{"formula": "SnAgSc₂", "sg": "F4̄3m", "xc": "MACE-MPA-0 (machine-learned potential)", "mean atomic volume [Å³/atom]": 22.0}
{"formula": "ordered Na₀.₅Li₀.₅BF₄", "sg": "Amm2", "xc": "DFT-PBEsol", "computed band-gap energy [eV]": 8.10}
{"formula": "AgCuS", "sg": "Cmcm", "case": "+1.5% biaxial strain in the (001) plane", "xc": "DFT-PBE", "remark": "without LO-TO splitting", "highest Γ-point phonon frequency [cm-1]": 308}
{"formula": "Cu2NiAl", "sg": "Fm-3m", "case": "on the lattice of Cu2NiSn", "xc": "DFT-PBEsol", "near-Fermi-level density of states (DOS, window half-width ≈ 0.2 eV) [states/eV per atom]": 0.468, "mean carrier speed at the Fermi energy [10⁵ m/s]": 7.297, "maximum site-projected spin moment [μB]": 0.000}
{"formula": "ZrHfCN", "sg": "P4/mmm", "xc": "PET-MAD-S 1.6 (machine-learned potential)", "mean atomic volume [Å³/atom]": 12.3}
{"formula": "Cu₂AgCo", "sg": "C2/m", "case": "+3% biaxial strain in the (001) plane", "xc": "EAM (force field)", "mean atomic volume [Å³/atom]": 13.4}
{"formula": "CuCdO₂", "sg": "R3m", "case": "+1% uniaxial strain along [0001]", "xc": "WC", "near-Fermi-level density of states (DOS, window half-width ≈ 0.2 eV) [states/eV per atom]": 0.743, "mean carrier speed at the Fermi energy [10⁵ m/s]": 2.084, "maximum site-projected spin moment [μB]": 0.000, "E_strained − E_unstrained [meV per atom]": 0.366, "uniaxial stress (tension positive) [GPa]": 1.096}
{"formula": "BaNCSCl", "sg": "P21/m", "case": "+3% uniaxial strain along [010], other dimensions held", "xc": "DFT-PBE", "remark": "without LO-TO splitting", "highest Γ-point phonon frequency [cm-1]": 2072}
{"formula": "SrPd2As2", "sg": "P4/mmm", "xc": "PBE+U", "near-Fermi-level density of states (DOS, window half-width ≈ 0.2 eV) [states/eV per atom]": 0.406}
{"formula": "Hf₄CN₃", "sg": "Cmmm", "case": "+0.5% biaxial strain in the (001) plane", "xc": "DFT-PBE", "mean atomic volume [Å³/atom]": 12.1}
{"formula": "Na2VNbO6", "sg": "Fm-3m", "xc": "rSCAN", "mean atomic volume [Å³/atom]": 11.4}
{"formula": "YIn3N4", "sg": "Pm-3m", "xc": "DFT-HSE06", "remark": "doubtful: the step to a band edge, which was taken from another method's bands, may not hold here", "computed band-gap energy [eV]": 0.38}